With GGA-PBEsol, we obtain for AgGeNS (space group C2/c) a crystallographic density D_x of 4.822 g/cm³, a mean nearest-neighbor separation of 1.999 Å, a lattice constant b of 10.36 Å, a c lattice constant of 6.923 Å, an interaxial angle β in the conventional cell of 102.1 degrees and a nearest-neighbor distance averaged over Ge atoms of 1.830 Å. Calculations on Fe4SiGe3 (space group Im-3m) with r²SCAN yield a crystallographic density D_x of 8.629 g/cm³, a mean nearest-neighbor separation of 2.448 Å, a lattice constant a of 5.653 Å, an avg. distance from Si to its 8 NNs of 2.448 Å and an avg. distance from Ge to its 8 NNs of 2.448 Å. Calculations on Sn2CuO2Cl2 (space group C2/m) with r2SCAN+rVV10 yield a crystallographic density D_x of 5.123 g/cm³, a mean nearest-neighbor separation of 2.179 Å, a lattice constant a of 11.39 Å, a lattice constant b of 3.584 Å, a c lattice constant of 7.693 Å and an interaxial angle β in the conventional cell of 123.5 degrees. Calculations on ScKF4 (space group P4/mmm) with r²SCAN yield a crystallographic density D_x of 3.296 g/cm³, a mean nearest-neighbor separation of 2.240 Å, a lattice constant a of 3.617 Å, a c lattice constant of 6.165 Å and an average distance from the K site to its 8 nearest neighbors of 2.617 Å. Calculations on ZrV2S5Se (space group Cm) with r2SCAN+rVV10 yield a crystallographic density D_x of 3.974 g/cm³, a mean nearest-neighbor separation of 2.390 Å, a lattice constant a of 13.39 Å, a lattice constant b of 3.400 Å, a c lattice constant of 8.350 Å and an interaxial angle β in the conventional cell of 108.1 degrees. Calculations on Ba3SrZn4O8 (space group Pm) with r²SCAN yield a crystallographic density D_x of 6.122 g/cm³, a mean nearest-neighbor separation of 2.156 Å, a lattice constant a of 5.912 Å, a lattice constant b of 3.445 Å, a c lattice constant of 11.84 Å and an interaxial angle β in the conventional cell of 90.25 degrees. Calculations on Na2SnZrSeS3 (space group Pm) with r²SCAN yield a crystallographic density D_x of 3.932 g/cm³, a mean nearest-neighbor separation of 2.698 Å, a lattice constant a of 6.958 Å, a lattice constant b of 3.919 Å, a c lattice constant of 7.063 Å and an interaxial angle β in the conventional cell of 109.1 degrees. Calculations on BaSrAgZn (space group R3m) with r²SCAN yield a crystallographic density D_x of 4.343 g/cm³, a mean nearest-neighbor separation of 3.044 Å, a lattice constant a of 4.656 Å, a c lattice constant of 24.33 Å and an average distance from the Ag site to its 3 nearest neighbors of 2.688 Å. With r²SCAN, we obtain for SrPdSb (space group P-6m2) a crystallographic density D_x of 6.451 g/cm³, a mean nearest-neighbor separation of 2.912 Å, a lattice constant a of 4.564 Å, a c lattice constant of 4.506 Å and an average distance from the Pd site to its 3 nearest neighbors of 2.635 Å. Calculations on Hf3TaAl2 (space group P-3m1) with r²SCAN yield a crystallographic density D_x of 11.25 g/cm³, a mean nearest-neighbor separation of 2.805 Å and an avg. distance from Ta to its 14 NNs of 3.066 Å. Calculations on In4Sb3Bi (space group Amm2) with r²SCAN yield a crystallographic density D_x of 5.948 g/cm³, a mean nearest-neighbor separation of 2.850 Å, a lattice constant a of 4.667 Å, a lattice constant b of 9.364 Å, a c lattice constant of 13.21 Å and an average distance from the Sb site to its 4 nearest neighbors of 2.850 Å. With GGA-PBEsol, we obtain for YZnSbO (space group R-3m) a crystallographic density D_x of 6.308 g/cm³, a mean nearest-neighbor separation of 2.384 Å, a lattice constant a of 4.046 Å, a c lattice constant of 32.54 Å and an average distance from the Sb site to its 4 nearest neighbors of 2.622 Å.